r2SCAN gives a two-dimensional (2D) nanosheet of Hf$_3$VS$_4$Se$_4$ in Pm (1 ML) a net magnetization of 0.09 μB/atom.